Q: What does LAK on r²SCAN geometries give for rutile GeO₂ (P42/mnm) containing 7.5×10²⁰ cm⁻³ substitutional Mo on Ge sites (2.08% site fraction) (non-SOC calculation, ordered array of neutral impurities, host at its undoped r2SCAN lattice constants) (remark: not checked against measurements)?
A: The magnetic moment per dopant is 2 μB, the magnetic moment on Mo is 1.69 μB and the magnetic moment on Mo's neighbors is 0.05 μB.

Task: estimate the TASK on r²SCAN geometries result for Mg-doped 3C-SiC (F-43m, 7.6×10²⁰ cm⁻³, 1.56% of Si sites substituted) (non-SOC calculation, ordered array of neutral impurities, host at its undoped r2SCAN lattice constants) (remark: not checked against measurements).
Answer: magnetic moment per dopant 2 μB, magnetic moment on Mg 0.05 μB and magnetic moment on Mg's neighbors 0.72 μB

Task: estimate the TASK on r²SCAN geometries result for In2O3 (Ia-3) with Ce on 6.25% of the In sites (1.9×10²¹ cm⁻³) (periodic array of neutral dopants, site beside 6 O, at the undoped r2SCAN lattice, site symmetry 2, no spin-orbit coupling) (remark: not checked against measurements; another form is close in energy, and other methods may prefer it; dopant states pin the Fermi level, so the carrier count is an estimate).
Answer: magnetic moment per dopant 0.70 μB, magnetic moment on Ce 0.68 μB and magnetic moment on Ce's neighbors -0.05 μB

Q: What does LAK on r²SCAN geometries give for crystalline InGaZnO₄ (R3m) at a substitutional Ti doping level of 3.1×10²¹/cm³ (Zn-site fraction 25%) (non-SOC calculation, crystal with distinct Ga and Zn layers, ordered array of charge-neutral dopants, local symmetry Cs, undoped lattice constants from r2SCAN) (remark: not checked against measurements; another form is close in energy, and other methods may prefer it)?
A: The magnetic moment per dopant is 1.01 μB, the magnetic moment on Ti is 0.88 μB and the magnetic moment on Ti's neighbors is -0.01 μB.

Task: estimate the TASK on r²SCAN geometries result for Zn2SnO4 (P4122) with Ce on 3.12% of the Zn sites (7.7×10²⁰ cm⁻³) (periodic array of neutral dopants, site beside 4 O, at the undoped r2SCAN lattice, no spin-orbit coupling) (remark: not checked against measurements; the relaxation didn't fully converge).
Answer: magnetic moment per dopant 0.98 μB, magnetic moment on Ce 0.93 μB and magnetic moment on Ce's neighbors -0.04 μB

Q: What does LAK on r²SCAN geometries give for 3C-SiC (space group F-43m) doped with 1.5×10²¹ cm⁻³ Cd occupying 3.12% of the Si sites (non-SOC calculation, ordered array of neutral impurities, host at its undoped r2SCAN lattice constants) (remark: not checked against measurements)?
A: The magnetic moment per dopant is 2 μB, the magnetic moment on Cd is 0.20 μB and the magnetic moment on Cd's neighbors is 0.69 μB.

Task: estimate the LAK on r²SCAN+rVV10 geometries result for γ-InSe (R3m) with N on 6.25% of the Se sites (1.1×10²¹ cm⁻³) (bulk layered crystal, periodic array of neutral dopants, site beside 3 In (in its layer's upper half, along z), at the undoped r2SCAN+rVV10 lattice, site symmetry 3m, no spin-orbit coupling) (remark: not checked against measurements; another form is close in energy, and other methods may prefer it; its carriers are neither clearly free nor bound).
Answer: magnetic moment per dopant 0.99 μB, magnetic moment on N 0.46 μB and magnetic moment on N's neighbors -0.05 μB

Task: estimate the TASK on r²SCAN+rVV10 geometries result for 2H-MoSe₂ (space group P63/mmc) with Mn replacing 4.17% of the Mo atoms (6.7×10²⁰ cm⁻³) (bulk layered host, neutral dopants in periodic supercell geometry, lattice held at undoped r2SCAN+rVV10 values, site sym. mm2, w/o SOC) (remark: not checked against measurements; another form is close in energy, and other methods may prefer it).
Answer: magnetic moment per dopant 1 μB, magnetic moment on Mn 3.06 μB and magnetic moment on Mn's neighbors -0.66 μB